Relaxed structures from a DFT study of the aqueous oxidation of the Ge-Ge bond of GeH(GeH3)2-GeH3 (a cluster model of germanium) by H2O2 with HF; 3 further explicit waters, its parts already together, one-step oxidation

They can include metastable forms and fragments. Learned potentials proposed many of the starting structures.

The reactants' complex (1 F, 4 Ge, 19 H and 5 O atoms, singlet), relaxed in B3LYP-D4 in a continuum of water:
29
pbc="F F F"
Ge 0.944 -3.145 -0.937
Ge 0.621 -0.731 -0.912
Ge 0.113 0.124 -3.137
Ge 2.627 0.369 -0.072
O -1.016 0.712 2.671
O -0.115 1.807 2.424
F -2.837 1.64 -1.002
O 0.628 -1.411 2.748
O -3.173 0.444 1.064
O -0.484 2.74 -0.082
H 2.222 -3.518 -1.718
H -0.25 -3.869 -1.597
H 1.091 -3.686 0.503
H -0.571 -0.416 0.014
H -1.223 -0.442 -3.666
H 1.226 -0.266 -4.133
H 0.008 1.665 -3.121
H 2.473 1.905 -0.078
H 3.834 0.009 -0.966
H 2.967 -0.069 1.371
H -0.415 -0.086 2.65
H -0.292 2.057 1.473
H -3.005 1.133 -0.129
H 0.427 -2.069 2.063
H 1.52 -1.099 2.52
H -3.922 0.798 1.571
H -2.371 0.568 1.641
H 0.255 2.46 -0.644
H -1.282 2.375 -0.518

The products' complex (1 F, 4 Ge, 19 H and 5 O atoms, singlet), relaxed in B3LYP-D4 in a continuum of water:
29
pbc="F F F"
Ge -1.945 1.445 -2.083
Ge 0.367 1.509 -1.296
Ge 0.762 2.848 0.706
Ge 1.795 -1.286 -2.05
O -2.173 0.299 1.8
O 0.844 -0.233 -0.894
F 0.157 0.222 3.229
O 1.502 -0.908 1.625
O 0.169 -3.258 1.443
O -1.426 -1.633 -0.061
H -2.17 0.21 -2.977
H -2.239 2.717 -2.905
H -2.925 1.392 -0.897
H 1.334 1.904 -2.439
H -0.479 2.84 1.616
H 1.044 4.301 0.273
H 1.977 2.312 1.486
H 3.18 -0.64 -2.217
H 1.851 -2.65 -1.352
H 1.015 -1.322 -3.374
H -2.134 1.11 1.268
H 0.769 -0.266 2.512
H -1.367 0.334 2.361
H 1.14 -1.835 1.61
H 1.292 -0.561 0.714
H -0.487 -2.782 0.869
H 0.578 -3.921 0.866
H -0.655 -1.151 -0.439
H -1.774 -0.998 0.608
